r²SCAN+rVV10 run on Al3AsTe3 (#8) finished: magnetic moment per atom = 0.0 μ_B/atom
r²SCAN run on Pd5Pt5Al2 (#12) finished: average volume per atom = 15 Å3/atom
HSE06+D3 run on ordered AlSb0.5As0.5 (#122) finished: calculated VBM–CBM gap = 1.8 eV
DD-RSH-CAM run on BeCdGe2P4 (#82) finished: calculated Eg (DD-RSH-CAM) = 1.75 eV
r²SCAN run on YP5 (P21/m) finished: E_f = -0.7 eV/atom
r²SCAN run on GdMn2Ge2 (I4/mmm), (001) surface finished: non-dissociative NH3 adsorption energy with the r2SCAN functional = -0.83 eV
r²SCAN+rVV10 run on Ag2H3C6O4SCl (#14) finished: magnetic moment per atom = 0.0 μ_B/atom
r²SCAN run on β-AgVO3 (#8) finished: bulk modulus B = 89 GPa